Calculated properties

ramsdellite TiO2 (Pnma), Ca substituting for Ti, 12.5% Ca by DFT (PBEsol) => a-axis lattice constant 9.938 angstrom, unit-cell edge length b 3.000 angstrom, length of lattice vector c 4.973 angstrom, average of the 6 shortest interatomic distances from the doping site 2.255 angstrom, relative change in mean atomic volume 9.500 %
tetragonal BiPd12Sn3 (P4/mmm, no. 123), neutral Pd on the Sn site (Pd(Sn)) (site 2 of 2), relative to the pure elements, supercell of 32 atoms by r2SCAN+SOC (remark: doubtful: it includes the strain energy of another functional's geometry) => ΔE_f 1.84 eV
tetragonal Bi2LaPd (P4/nmm, no. 129) by hybrid DFT (HSE06) (remark: doubtful: it includes the strain energy of another functional's geometry) => heat of formation -0.90 eV/atom
MoRh2Zn (P4/mmm), (110) surface, 3.9 Å film by r2SCAN+rVV10 (remark: doubtful: it includes the strain energy of another functional's geometry) => surface energy σ 2.74 J/m²
tetragonal Co2Ni(110) surface (I4/mmm, no. 139), d_slab = 3.4 Å by DFT (PBEsol) => average nearest-neighbor distance ⟨d_NN⟩ 2.341 angstrom, slab thickness between the outermost nuclei 1.636 angstrom, minimum nearest-neighbour distance 2.329 angstrom
monoclinic V4W5(001) surface (C2/m, no. 12), d_slab = 6.5 Å by hybrid DFT (HSE06) (remark: doubtful: it includes the strain energy of another functional's geometry) => surface energy σ 3.93 J/m²
tetragonal Al5Ni2Pt2Ru(110) surface (P4mm, no. 99), d_slab = 4.2 Å by DFT (r2SCAN) => D(E) averaged from about 0.2 eV below to about 0.2 eV above E_F 0.523 states/eV per atom
cubic Mg2Si (Fm-3m, no. 225) by hybrid DFT (HSE06) => computed lowest direct bandgap 2.572 eV [measured: smallest direct gap 2.17 eV]
vacancy-ordered double perovskite Cl6HfRb2(111) surface, d_slab = 17.5 Å by r2SCAN+rVV10 => surface energy σ 0.16 J/m²
orthorhombic BiLuO3 (Pnma, no. 62), Sb-on-Bi substitution (Sb(Bi)), 25% Sb doping by hybrid DFT (HSE06) => computed largest energy gap near the Fermi level 3.900 eV, computed highest occupied to lowest unoccupied eigenvalue gap 3.900 eV
rhombohedral AgF6Na2Tl (R3, no. 146) by WC => computed largest energy gap near the Fermi level 1.653 eV, computed highest occupied to lowest unoccupied eigenvalue gap 0.936 eV
BaLa2O2 (I4/mmm), (101) surface, 12.2 Å film by DFT (r2SCAN) => electron work function 2.26 eV
tetragonal AgAs2BaCu (P4/nmm, no. 129) by DFT (r2SCAN) => atomic volume 21.5 A^3/atom
orthorhombic MgN2Si (Pna21, no. 33), Re-on-Mg substitution (Re(Mg)), 25% Re doping by PBEsol+SOC (remark: doubtful: the moment doesn't fit the electron count, so bands are partly filled on this k-mesh) => total spin moment per cell 0.853 Bohr magnetons, largest on-site spin moment 0.535 Bohr magnetons, highest atom-resolved orbital moment m_L in absolute value 0.137 Bohr magnetons
triclinic Cl2Ge2O2Zn (P-1, no. 2) by r2SCAN+rVV10 => directionally averaged hole effective mass (harmonic mean) 1.614 m₀
monoclinic Cl4NaOTa (C2/m, no. 12) by r2SCAN+D3(BJ) (remark: doubtful) => directionally averaged hole effective mass (harmonic mean) 2.748 m₀